low-density a-InGaZnO4 (ρ = 4.75 g/cm³), H atom (of a hydroxyl; nearest O at 0.968 and 2.80 Å; its O has Zn at 2.00 Å (which has 3 O), Zn at 2.04 Å (5 O)) at interstitial H (charge -1; as a hydroxyl; nearest metals Zn at 2.5 Å, Zn at 2.5 Å, Zn at 3.2 Å, Ga at 3.6 Å and In at 3.6 Å) | DFT-r2SCAN (remark: such values missed their lab check, which had only other elements; a learned potential made the glass; metals trap two of the electrons, and in HSE06 such forms are almost never as stable as charge +1) | C_Q (e²qQ/h) of ²H: 0.302 MHz | electric-field-gradient (EFG) asymmetry η: 0.03